Ir (space group Fm-3m, #225), bromine atoms randomly occupying iridium lattice sites, 5.8 defects per 100 lattice sites by PBEsol → shortest distance from Br to the nearest Br 2.87 Å, shortest distance from Br to the nearest Ir 2.42 Å, shortest distance from Ir to the nearest Ir 2.59 Å